First-principles data

Task: estimate the r2SCAN meta-GGA result for the (001) surface of LuRh2Cd2 in I4/mmm.
Answer: surface energy 0.61 J/m2